(001) ZrInSn surface (Cmcm), 4.2 Å thick film | PBEsol | work function Φ 4.13 eV
SrIrZnSn (R3m) | optB86b-vdW | density of electronic states g(E) within roughly 0.2 eV on either side of the Fermi level 0.321 states/eV per atom | Fermi velocity averaged over the Fermi surface 5.590 10⁵ m/s